AlN(10-10) surface passivated with one fluorine atom on every top-layer aluminum and one hydrogen atom on every top-layer nitrogen, etch step *Al + *NH2 + HF(g) → *Al-F + NH3(g) (HF turning NH2 into NH3; once the site has reacted with 1 HF), 0.93 nm² surface cell | r2SCAN+rVV10 (remark: the saddle covers only a later part of the step; so low a frequency is only rough) | lower bound on the imaginary frequency of the transition state 85 cm⁻¹